| compound | symmetry | case | method | remark | result |
|---|---|---|---|---|---|
| fluorite-type CoSi2 | Fm-3m | +2.4% uniaxial strain along [111] | CHGNet 0.3.0 (machine-learned potential) | - | strain energy E_s 1.998 meV atom⁻¹; uniaxial normal stress (compression negative) 2.131 GPa |
| GaAlNP | Pmm2 | - | PET-OMat-S (machine-learned potential) | - | formation enthalpy -0.51 eV/atom |
| PbSi3Ge4 | P-4m2, No. 115 | - | PW91 | doubtful | density of electronic states g(E) within roughly 0.2 eV on either side of the Fermi level 0.072 states/eV per atom |
| BiTaO4 | Cmc21 | +0.75% uniaxial strain along [100] | PBE | - | reciprocal of the direction-averaged inverse hole effective mass 1.378 m₀; strain energy E_s 0.765 meV atom⁻¹; uniaxial normal stress (compression negative) 2.318 GPa |
| TlReS4 | I41/amd | on the lattice of CsReS4 | PBE0@PBE | - | calculated E_g 2.58 eV |
| IrRu4 | Cm, No. 8 | uniaxial [010] strain of -3% | MACE-MPA-0 (machine-learned potential) | - | strain energy E_s 26.05 meV atom⁻¹; uniaxial normal stress (compression negative) -20.23 GPa |
| Ge3Si2C | P3m1, No. 156 | ε_biax = -1.5% in the (0001) plane | PBE | - | a-axis length 3.698 angstrom; cell length c 9.344 angstrom; ρ_calc 4.292 g/cm³; average nearest-neighbor distance 2.201 angstrom; shortest Ge–neighbor distance in the first coordination shell 2.007 angstrom; distance from Ge to its farthest first-shell neighbor 2.443 angstrom |
| MoVN2 | P-3m1, No. 164 | - | PBEsol | - | wavenumber of the lowest-lying optical phonon at the Brillouin zone centre (negative if imaginary) 233.1 cm-1 |